Calculated properties

crystal  system  method  remark  isotropic hyperfine coupling to arsenic-75 [MHz]  ⁷⁵As anisotropic HFCC (A∥ − A$_{iso}$)/2 [MHz]
AsGa  substitutional Co impurity at the Ga site, charge -1, spin 3/2, about Td symmetry, nucleus: As with 4 Ga at 2.45 to 2.46 Å, 6.18 Å from the atom with the most spin, mean of 12 alike  PBEsol on HSE06 geometries  the isotropic part lacks core polarization; in a test radical the isotropic part was over 25% off the all-electron value  9.95  1.70